Calculated properties

rev-vdW-DF2 run on loss of one O atom from adsorbed RuO4 to the Al/Ru-terminated RuAl(110) surface, leaving RuO3* and O* (remark: this method missed its lab check; it probably has a faster way to split; further bonds break past the saddle) finished: forward activation barrier from the adsorbed reactant = 0.34 eV, apparent activation barrier, referenced to the gas-phase reactant = -6.02 eV
LDA on r2SCAN+rVV10 geometries run on polar Pca2_1 Hf0.5Zr0.5O2(001) slab between the Ti faces of two TiN(111) electrodes shorted together, 8 cation planes thick, ordered alloy, rock-salt TiN strained to fit the film, abrupt single-domain model, polarization counted from cubic fluorite, with 1/2 O added and 1/2 H added for each outermost cation at its top interface, polarized toward the top interface (remark: not checked against measurements; the reference film became distorted at an interface; includes any change in the interface's reconstruction) finished: energy of OH addition to the stoichiometric interface with respect to O2 and H2 at 0 K, uncorrected = -6.43 eV per OH added
optB86b-vdW on r2SCAN geometries run on cubic IrAl (space group Pm-3m), Ni diffusing by the vacancy mechanism, substitutional on the Ir site, paired with V_Ir (remark: not checked against measurements; may not be converged with the cell's size) finished: solute–vacancy binding energy (positive = attractive) = -0.14 eV
r2SCAN meta-GGA run on tetragonal (P42/nmc) HfO2 with Y on 6.25% of the cation sites and compensating vacancies on 1.56% of the O sites, clamped to the polar phase's (001) plane at -2% biaxial strain, in its own lowest orientation, one quasi-random Hf30Y2O63 cell (remark: the same calculation in r2SCAN+rVV10 missed its lab check) finished: relative energy with respect to the ferroelectric Pca2_1 film = 39.7 meV per formula unit
HSE06 hybrid DFT run on Al substituting for In near the a-Al2O3/a-In3GaZn2O8 interface, 0.7 Å from interface 1 in a-In3GaZn2O8, coordinated by 5 O (remark: one site in one model) finished: total spin moment in charge state 0 = 0.00 μB, d(Al–O), shortest bond of the Al atom, q = 0 = 1.803 Å, intrinsic atomic orbital (IAO) partial charge of Al in charge state 0 = 1.26 e
PBEsol ΔSCF on r2SCAN+rVV10 geometries run on bare TiN(100), Cl atom (bonded to Ti of the surface) of reacted SiMe2Cl2 (split into C2H6ClSi (on Ti) and Cl (on Ti)), coverage 0.86 per nm² (remark: its lab check passed, but had no case like this; other products may be lower) finished: Cl 2p3/2 binding energy (referenced to the Fermi level, calibrated to one measured line) = 198.03 eV
DFT (PBEsol) run on interstitial F at the coincident interface between NiSi2(111) with Si termination and TiN(111) with N termination, solute coverage 1 atom per 0.88 nm², 7:12 coincidence cell, 10.9° rotation, TiN strained -2.8% and -2.8% (remark: the same calculation in r2SCAN missed its lab check; an idealized interface, with no sites tried inside the TiN; the fracture surfaces are metastable; the conductor would break within itself first) finished: change in ideal work of separation per segregant atom, Rice-Wang thermodynamic model, segregant on the TiN fracture surface (negative if embrittling) = -0.79 eV
DD-PBE0 on HSE06 geometries run on anatase TiO2 (space group I41/amd), Co on Ti's site, charge +1, spin 1, about Cs symmetry, nucleus: Co with 6 O at 1.77 to 1.94 Å, part of the defect and with the most spin (remark: transition-metal guests' couplings missed their lab check; a lower, rearranged state exists; the orbital term is left out, and may be large) finished: isotropic HFC a_iso for cobalt-59 = -85.0 MHz, axial part (A_∥ − A_iso)/2 of the ⁵⁹Co hyperfine coupling = -72.1 MHz
ωB97M-V//ωB97X-D3(BJ) run on gas-phase dissociative ionization e⁻ + Ga(OH)(Me-amd)2 → Ga(Me-amd)2⁺ + OH + 2 e⁻, Me-amd: N,N'-dimethylacetamidinato (remark: not checked against measurements) finished: thermodynamic threshold (T = 0 K) = 8.73 eV
HSE06 hybrid DFT run on ferroelectric orthorhombic HfO2, N_O-Sr_Hf complex, charge 0, spin 1/2, on the O site with 3 Hf at a mean 2.10 Å, about C1 symmetry, nucleus: N with 1 O at 1.38 Å, 2 Hf at 2.16 to 2.17 Å and 1 Sr at 2.71 Å, part of the defect and with the most spin (remark: the electron may be partly the host's own) finished: p-projected spin magnetization within the atom's PAW sphere = 0.508 electrons
binary-encounter-Bethe (BEB) theory on G0W0 levels//ωB97X-D3(BJ) run on gaseous NBr2, name: nitrogen dibromide (remark: not checked against measurements) finished: total ionisation cross section σ_ion for 10 eV electrons = 0.00111 Å², total ionisation cross section σ_ion for 12 eV electrons = 0.475 Å², total ionisation cross section σ_ion for 15 eV electrons = 1.91 Å², total ionisation cross section σ_ion for 20 eV electrons = 4.39 Å², total ionisation cross section σ_ion for 30 eV electrons = 7.49 Å², total ionisation cross section σ_ion for 50 eV electrons = 9.80 Å²
G0W0@ωB97X-D3(BJ)//ωB97X-D3(BJ) run on gaseous SeOF4, name: tetrafluorooxoselenium finished: electron binding energy of occupied level 7, numbered downward from the highest with degenerate levels taken together = 18.8 eV, electron binding energy of occupied level 8, numbered downward from the highest with degenerate levels taken together = 19.4 eV
HSE06 ΔSCF on r2SCAN geometries run on amorphous In-Ga oxide (In:Ga = 1:1), In atom (neighbours O at 2.06, 2.10, 2.15, 2.17 and 2.29 Å; nearest metal Ga at 2.96 Å; 3.76 Å from the defect) at an O vacancy (charge +2; the missing O was bonded to 3 Ga; nearest metals Ga at 2.0 Å, Ga at 2.2 Å, Ga at 2.3 Å, Ga at 3.2 Å and In at 3.5 Å) (remark: not checked against measurements; a learned potential made the glass; without the cell's charged background, about 0.2 eV higher per unit of positive charge) finished: In 3d core-level binding energy shift relative to the In average in the defect-free film = 0.19 eV
DD-RSH-CAM run on ceria (CeO2), point defect Zr_Ce finished: Zr–O nearest-neighbour bond length for charge +3 = 2.03 Å, off-center distance of the Zr dopant, charge state +3 = 0.42 Å, Zr–O nearest-neighbour bond length for charge +2 = 2.07 Å, off-center distance of the Zr dopant, charge state +2 = 0.38 Å, Zr–O nearest-neighbour bond length for charge 0 = 2.27 Å, off-center distance of the Zr dopant, charge state 0 = 0.01 Å
HSE06 hybrid DFT run on O vacancy near the Al2O3/In-terminated InP(001) interface, 0.1 Å into the amorphous Al2O3 from interface 1, the upper cation-terminated (001) face of InP against Al2O3 (remark: one site in one model; a metastable level; includes a wider rearrangement of the stack; a lower structure may be missing; this method missed its lab check) finished: +2/+1 CTL relative to the InP VBM = 0.57 eV
HSE06 hybrid DFT run on beta-Ga2O3 (space group C2/m), Ca on Ga's site next to a vacancy of O, charge +3, spin 1, on the Ga site with 4 O at a mean 1.84 Å and the O site with 3 Ga at a mean 1.91 Å, about C1 symmetry, nucleus: Ga with 6 O at 1.92 to 2.07 Å, 2.07 Å from the atom with the most spin, mean of 2 alike (remark: the sign means little, as η is near 1) finished: C_Q(⁶⁹Ga) = -14.2 MHz, EFG asymmetry parameter η = 0.97
r2SCAN on HSE06 geometries run on tetragonal HfSiO4 (space group I4_1/amd), B_Si-F_O complex, charge -1, spin 1/2, about Cs symmetry, nucleus: O with 1 Si at 1.65 Å and 2 Hf at 2.08 to 2.25 Å, 2.85 Å from the atom with the most spin, mean of 2 alike (remark: this charge is never the stable one) finished: eQV_zz/h at the ¹⁷O nucleus = 2.79 MHz, ∫(ρ↑ − ρ↓) dV over the atom's Voronoi cell = 0.051 electrons
binary-encounter-Bethe (BEB) theory on Hartree-Fock orbitals with an ωB97M-V threshold run on gaseous Sn(SMe)4, name: tetrakis(methanethiolato)tin (remark: this method missed its lab check) finished: total electron ionization (EI) cross-section maximum = 30.6 Å²
r2SCAN+rVV10//rev-vdW-DF2 run on the reaction BH3* + Cl* → BH2* + HCl* on Rh(211) precovered with 5.6 Cl per nm², 1.07 nm² cell (remark: not checked against measurements; the slab's lower magnetic state isn't used) finished: reaction energy relative to isolated adsorbed species, without coadsorbate interactions = 0.21 eV
HSE06 ΔSCF on r2SCAN+rVV10 geometries run on hydroxylated (0001) slab of hexagonal La2O3 (OH coverage: 10.0 nm⁻²), Si atom (in H2ISi; bonded to 2 H and I, and to O of the surface) of reacted SiH2I2 (split into H2ISi (on O) and I (on La)), adsorption density 0.83 nm⁻² (remark: not checked against measurements; one of several forms of this termination; the surface is metastable, as it has a lower form; other products may be lower; a little less sure, as it converged slowly) finished: ΔBE(Si 2p3/2) vs. Si bonded to 2 H and 2 I in SiH2I2(g) = -3.04 eV
PBEsol ΔSCF on HSE06 geometries run on cation-terminated In0.5Ga0.5As(001)/Al2O3 heterostructure, Al atom (bonded to 4 O at 1.71 to 1.81 Å; 1.9 Å from the defect's centre; 1.9 Å into the amorphous Al2O3 from the interface) at an O vacancy (charge +2; at the interface) in a stack (remark: atoms' shifts narrowly missed their lab check; one small model of the interface; the alloy is an ordered stand-in; the frozen core made Al's shifts 12% off in test molecules) finished: change in the same atom's Al 2p binding energy on introducing the defect = 0.99 eV, initial-state contribution to the Al 2p core-level shift relative to the same atom without the defect = 0.94 eV, final-state (screening) contribution to the Al 2p binding energy shift relative to the same atom in the defect-free structure = 0.05 eV
PBEsol on HSE06 geometries run on amorphous La2O3 on amorphous HfO2, O vacancy (charge +2; 3.5 Å into the amorphous La2O3 from the interface; nearest its centre are O at 2.2 Å, O at 2.4 Å and La at 2.6 Å) in a stack (remark: atoms' shifts narrowly missed their lab check; one small model of the interface; includes a wider rearrangement of the stack) finished: initial-state O 1s binding energy shift due to the defect, for a single atom 4.1 Å from the defect centre = 0.10 eV, initial-state O 1s binding energy shift due to the defect, for a single atom 4.3 Å from the defect centre = 0.16 eV
HSE06 on r2SCAN geometries run on cubic ZnS (space group F-43m), Li on Zn's site at the S core of the 30° Shockley partial, Burgers vector 1/6⟨112⟩, line along ⟨110⟩, glide plane (111), core structure: glide set, unreconstructed, one defect per 15.2 Å of line (remark: the same calculation in r2SCAN missed its lab check in Si; the clean core has a lower form, which was corrected for; includes the potential of a charged line, which depends on the cell) finished: segregation energy to the dislocation with E_F at VBM + 1.42 eV, sign chosen so that positive means attraction = 0.68 eV, segregation energy to the dislocation with E_F at VBM + 3.14 eV, sign chosen so that positive means attraction = -0.22 eV
HSE06 hybrid DFT run on c-BN, Si_B-V_N complex, charge -1, spin 1/2, about C1 symmetry, nucleus: B with 3 N at 1.54 to 1.62 Å and 1 Si at 2.00 Å, 2.72 Å from the atom with the most spin finished: ¹¹B quadrupolar coupling constant C_Q = -2.24 MHz, EFG asymmetry parameter η = 0.37, ∫(ρ↑ − ρ↓) dV over the atom's Voronoi cell = 0.059 electrons, atomic s spin population ρ_s (PAW sphere) = 0.007 electrons, p-projected spin magnetization within the atom's PAW sphere = 0.026 electrons
HSE06 on r2SCAN+rVV10 geometries run on monoclinic Hf0.5Zr0.5O2 (P21/c) alloyed with Sn at 6.25% of the metal sites, coherent with the (111) plane of the polar phase at -2% biaxial strain, in its own most stable orientation, one SQS supercell (Hf15Zr15Sn2O64) (remark: not checked against measurements; the monoclinic phase is strongly distorted) finished: relative energy with respect to the ferroelectric Pca2_1 film = -33.4 meV per formula unit
r2SCAN meta-GGA run on near-interface Si dangling bond with three Si back-bonds at HfSiO4/Si(001), 0.6 Å into the Si from interface 1, the upper (001) face of Si against HfSiO4, total charge 0, reaction: Si-H → H in one of that atom's back bonds (remark: one path at one site in one model; only H's modes are counted, with one too many at the saddle; the same calculation in HSE06 missed its lab check) finished: ZPE correction to E_a,fwd with ordinary hydrogen (protium) = -0.044 eV, ZPE correction to the forward barrier (D) = -0.031 eV, zero-point correction to the reverse barrier with hydrogen = -0.030 eV, zero-point shift of the backward barrier, ²H = -0.021 eV, ZPE correction to ΔE_rxn with ordinary hydrogen (protium) = -0.015 eV, ΔZPE of reaction for D = -0.010 eV
HISS run on interstitial hydrogen near the SiO2/Ge(001) heterointerface, 1.0 Å from interface 2 in a-SiO2, bonded to 1 O for q = +1 and to 1 O for q = -1 (remark: one site in one model; includes a wider rearrangement of the stack; the H stays a proton, with its electrons on the stack's own atoms; the same calculation in HSE06 missed its lab check) finished: trap energy E_T − E_V for the 0/-1 transition, referenced to the Ge valence band = 0.82 eV
RPBE//r2SCAN+rVV10 run on hydroxylated α-cristobalite SiO2(101) (single silanols, 4.9 OH/nm²), reaction O-GaMe2* + MeNH2 → O-GaMe(NHMe)* + CH4 (co-reactant's ligand exchange; following O-H* + GaMe3 → O-GaMe2* + CH4; the grafted Ga is bonded to one O and one OH of the surface), simulation box cross-sectional area: 1.63 nm2 (remark: r2SCAN+rVV10 missed its lab check on barriers) finished: transition-state energy above the adsorbed reactants = 1.31 eV, energy of the transition state with respect to the infinitely separated reactants = 0.57 eV, reverse activation energy relative to the adsorbed products = 1.00 eV
PBE0-D3(BJ)/SMD//B3LYP-D4 run on the aqueous cleavage of the Ti-O bond of Ti(OH)3-OTi(OH)3 (a cluster model of TiO2) by HF, 6 further explicit waters, etchant at 1 mol/L, a path on which the metal first binds the new group (remark: this method missed its lab check; the metal has fewer neighbors than in many solids, so may react far more easily than its film; the metal may hold too few waters; ωB97M-V's barriers on metals are below measured ones; forms with a further bridge, which can be much lower, were left out) finished: ΔG‡(25 °C, largest rise from reactants or any earlier minimum) = 45.7 kJ mol⁻¹, log10 of the pseudo-first-order Eyring rate constant per bond in s⁻¹ at 25 °C and 1 mol/L etchant = 4.8
HSE06 on r2SCAN geometries run on amorphous Ga-Zn oxide (Ga:Zn = 2:1), O atom (bonded to 2 Ga and 1 Zn; 3.38 Å from the defect) at interstitial H (charge -1; as a hydroxyl; nearest metals Ga at 2.4 Å, Zn at 2.7 Å, Ga at 2.8 Å, Ga at 3.0 Å and Ga at 3.0 Å) (remark: such values missed their lab check; a learned potential made the glass; metals trap two of the electrons) finished: ¹⁷O quadrupolar coupling constant C_Q = 6.22 MHz
r2SCAN+rVV10 run on tellurobismuthite (Bi2Te3), point defect P_Te, Wyckoff 6c, local environment 3 × Bi and 2 × Te, avg. neighbor distance 3.36 Å finished: net atomic charge of P from Bader analysis, defect charge state -1 = -0.66 e
rev-vdW-DF2 run on bare CoSi2(111), ending in a Si-Co-Si trilayer, ordered monolayer of the amine C18H39N (R-NH2 → RNH2*, R = octadecyl), molecular coverage 4.1 nm⁻², 2 per periodic cell (remark: this kind of calculation missed its lab check; such changes were mostly too negative; not every molecule is bonded to the surface) finished: ΔWF upon coating = -2.41 eV